Simulation summary

Within rev-vdW-DF2, an ordered monolayer of the sulfonic acid C4H10O3S (R-SO3H → RSO3* + H*, R = butyl, H* on a surface anion) on clean (100) facet of MgO (3.79 molecules per nm², 1 per cell) (remark: this kind of calculation missed its lab check; such tilts were far too large) is found to have an off-normal tilt of the molecular chains of 46 degrees. Within rev-vdW-DF2, an ordered monolayer of the phosphonic acid C11H23O3P (R-PO(OH)2 → RPO3H* + H*, R = undec-10-enyl, H* on a surface anion) on clean wz-ZnO(10-10) surface (2.98 molecules per nm², 1 per cell) (remark: this kind of calculation missed its lab check; such tilts were far too large) is found to have an off-normal tilt of the molecular chains of 55 degrees. Within rev-vdW-DF2, an ordered monolayer of the alkyne C10H18 (R-C≡CH → RCC* + ½ H2, R = octyl) on bare Ir(111) (5.24 molecules per nm², 1 per cell) (remark: this kind of calculation missed its lab check; such tilts were far too large) is found to have an off-normal tilt of the molecular chains of 5 degrees.